Simulation summary

formula  space group  theory  remark  result
(01-12)-oriented Sr4Ni3O9 surface  P321, #150  RPBE  -  DFT-RPBE adsorption energy E_ads of H -1.80 eV; DFT-RPBE adsorption energy E_ads of S -0.42 eV; DFT-RPBE ΔΔE_ads(H − S) -1.38 eV
(10-10)-oriented Zn2Co3O8 surface  P6_3mc, #186  RPBE  -  DFT-RPBE adsorption energy E_ads of H -2.02 eV
(0001)-oriented CaGa surface  R-3m, #166  RPBE  -  DFT-RPBE adsorption energy E_ads of H -0.44 eV; DFT-RPBE adsorption energy E_ads of O -2.32 eV; DFT-RPBE ΔΔE_ads(H − O) 1.88 eV
RhCu6  R-3m, #166  RPBE  −0.33 eV and −0.38 eV on other faces  DFT-RPBE adsorption energy E_ads of H 0.20 eV